* polar orthorhombic (Pca21) HfO2 with Ba on 9.38% of the cation sites and compensating vacancies on 4.69% of the O sites, stress-free, one quasi-random Hf29Ba3O61 cell, uniform polarization reversal with the polar and spacer layers swapping roles: r²SCAN (remark: the same calculation in r2SCAN+rVV10 missed its lab check; a more distorted form of the stress-free polar phase is lower; includes an atom's hop to another site; another path to the same state is lower; real films switch at far lower fields) intrinsic coercive field from the path's steepest slope (forward) 10.7 MV/cm, intrinsic coercive field from the path's steepest slope (backward) 9.7 MV/cm
* bare Pnma-NiSi(010) (shortest cell edge along b), N atom (bonded to 2 C and Si, and to Si of the surface) of intact adsorbed SiH(NMe2)3, adsorbed at a surface density of 0.89 × 10¹⁴ per cm²: r2SCAN+rVV10 (remark: the thin slab distorts; the surface is metastable, as it has a lower form; at best metastable, as a reacted form is lower) shortest bond length N-C 1.48 Å, longest bond length N-C 1.49 Å, bond length N-Si 1.95 Å, bond length N-Si (to the surface) 1.92 Å, height above the adsorbate-free surface's top heavy atom 2.0 Å
* bare GaAs(110) surface, reaction CBr4(g) → CBr3* + Br* (dissociative adsorption; CBr3 goes to the As atom and Br to the Ga atom) at two bonded surface atoms (bare Ga and bare As), A = 1.35 nm² per surface cell: r2SCAN+rVV10 (remark: not checked against measurements) adsorption energy before reaction (negative if bound) -0.65 eV, reaction energy (from the separated reactants to the product) -2.37 eV
* I (Immm), r2SCAN-optimized geometry with lattice parameters a < b < c: r²SCAN (remark: without dispersion, so weakly bound layers or chains may lie too far apart; the lattice has imaginary phonons at 295 K in one or more functionals) mean Fermi velocity 13.5 ×10⁵ m/s
* a regular In-O bond near the interface of amorphous Al2O3 on amorphous In3GaZn2O8, 3.3 Å into the amorphous In3GaZn2O8 from interface 2, total charge 0, reaction: In-O + H2O → In-OH + H-O: RPBE (remark: one path at one site in one model; an end point may not be fully relaxed; not checked against measurements) energy of the initial state relative to the neutral site alone and H2O in the gas 1.14 eV, energy of the transition state relative to the neutral site alone and H2O in the gas 1.51 eV, energy of the final state relative to the neutral site alone and H2O in the gas 1.01 eV
* bcc Mo(100) with one adsorbed Si atom per cell, 159 Å² surface cell: PBEsol + Boltzmann transport (remark: the same calculation in r2SCAN missed its lab check; the bare face reconstructs in this cell) diffuseness 1 - p of electron scattering (share of drift momentum lost, 0 if specular) 0.719, added resistivity times thickness per surface of a thick film 8.81 μΩ cm nm, diffuse-scattering cross-section per defect 15.4 Å², rise in resistivity times thickness over the clean surface's, scaled to one defect per nm² 1.88 μΩ cm nm
* surface reaction CHCHCHCHCHO(ads) + O(ads) → CHCHCHCHCO(ads) + OH(ads) on Rh(111): harmonic transition-state theory on rev-vdW-DF2 (remark: this method missed its lab check on barriers; a lower path, on which other bonds change too, may exist) log10 of the forward rate constant in s⁻¹ (200 °C, per site at unit coverages) -2.7, log10 of the forward rate constant in s⁻¹ (300 °C, per site at unit coverages) 0.2, log10 of the forward rate constant in s⁻¹ (400 °C, per site at unit coverages) 2.2, log10 of the backward rate constant in s⁻¹ (300 °C, per site at unit coverages) -1.8
* a-SiO2 with an OH site density of 4.1 sites/nm², reaction O-[C3H9Si]* + Ru(dmpd)2 → O-Ru(dmpd)* + [C3H9Si]dmpd (Ru(dmpd)2 = bis(2,4-dimethylpentadienyl)ruthenium) at a full inhibitor layer of (dimethylamino)trimethylsilane (bound by SiMe3(NMe2) + H* → SiC3H9* + C2H7N; 2.8 per nm²), 1.45 nm² supercell, gas pressure 10 Pa: transition-state theory on optB88-vdW//r2SCAN+rVV10 (remark: not checked against measurements; from a constrained structure, not a true saddle; one patch of a glass that a learned potential made; the slab has a lower form; with estimated vibrations) log10 of the rate constant of the reaction from the adsorbed state in s⁻¹ (250 °C) -31.3
* IrO2Cl2⁺ → O⁺ + IrOCl2 in the gas phase: ωB97M-V//ωB97X-D3(BJ) (remark: not checked against measurements; unsure, as CCSD(T) disagrees) dissociation energy at 0 K 6.61 eV
* gas-phase reaction SiH2(NMe2)2 + H2O → SiH(NMe2)2(OH) + H2: r2SCAN-D4//PBE0-D3(BJ) reaction enthalpy at 298 K -108.3 kJ/mol
* single Mo adatom on the Cu_0.75Pd_0.25 top layer of Cu(100): r2SCAN+rVV10 (remark: not checked against measurements; the added element's arrangement is assumed) hopping diffusion barrier in the easiest direction 0.451 eV, barrier for exchange with a surface atom 0.812 eV
* a-InGaZnO (In:Ga:Zn = 1:4:1), Zn atom (bonded to 4 O at 1.91 to 2.03 Å), defect-free, melt-quenched sample 1: r²SCAN (remark: such values missed their lab check; a learned potential made the glass) quadrupole coupling C_Q of ⁶⁷Zn 26.0 MHz, field-gradient asymmetry η 0.43
* GaSb (F-43m), substitutional Ge on the Sb site at the (111) intrinsic stacking fault, defect charge of -1: r²SCAN Bader charge of Ge (on the site nearest the fault plane) -0.35 e, distance from Ge to its nearest atom (on the site nearest the fault plane) 2.462 Å, Bader charge of Ge (far from the fault) -0.35 e, distance from Ge to its nearest atom (far from the fault) 2.46 Å
* Mo6 on S-deficient monolayer MoS2 (freestanding, one S vacancy per 16 top S sites), lowest-energy structure found, unreacted with the surface: HSE06+D3(BJ)//r2SCAN+rVV10 (remark: the same calculation in r2SCAN+rVV10 missed its lab check; each separated part has a vacancy of its own; rests on an intact structure that is metastable against reacting with the surface; the program warned about an electronic state) energy to split into adsorbed clusters of 4 and 2 atoms -0.05 eV
* bare monoclinic HfO2(-111), etch step CH3Cl(g) → CH3 (on 1 O) + Cl (on 1 Hf) (CH3Cl breaking its C-Cl bond), 1.31 nm² cell: rev-vdW-DF2//r2SCAN+rVV10 (remark: not checked against measurements) adsorption energy before reaction (negative if bound) -0.66 eV, reaction energy (from the separated reactants to the product) -1.64 eV
* second transition state in the aqueous cleavage of the Si-O bond of Si(OCH3)2(CH=CH2)-OCH3 by acid hydrolysis with H3O⁺, 3 further explicit waters, etchant at 1 mol/L, associative path; at this point: Si-O breaks and H transfer: ωB97M-V/SMD//B3LYP-D4 Si-O Wiberg bond order (bond to the leaving group) 0.18, intrinsic atomic orbital charge on the central Si 1.77 e, intrinsic atomic orbital charge on the leaving O -0.58 e